Formula; Space group; Case; Functional; Remark; Enthalpy of formation [eV atom⁻¹]
ZrSnS4; Pmc21; 2D slab, 1 layer thick; PET-OMAD-S+D3(BJ) (machine-learned potential); -; -0.95
In4AlP2As3; Cm; -; r2SCAN+D4+SOC; doubtful: it includes the strain energy of another functional's geometry; -0.42